Calculated properties

We ran r2SCAN meta-GGA on ordered ZrIn0.5Al0.25Ga0.25 (space group Cmmm, orthorhombic) (-2% biaxial strain in the (001) plane) and found that its mean in-plane stress, positive in tension is -4.263 GPa.
When ordered Ba0.75Sr0.25CuO2 (space group Cm, monoclinic) (+2% biaxial strain in the (010) plane) is calculated with r2SCAN meta-GGA, the mean in-plane stress, positive in tension is 3.311 GPa.
We ran r2SCAN meta-GGA on OsRuRh8 (space group P2/m) (-2% biaxial strain in the (100) plane) and found that its mean in-plane stress, positive in tension is -14.40 GPa.
When Co3Pd5 (space group P4/mmm, tetragonal) (-3% biaxial strain in the (001) plane) is calculated with DFT-LDA, the mean in-plane stress, positive in tension is -10.36 GPa.
When Ba2BiBr (space group R-3m, rhombohedral) (-3% biaxial strain in the (0001) plane, other dimensions held) is calculated with GGA-PBEsol, the mean in-plane stress, positive in tension is -2.012 GPa.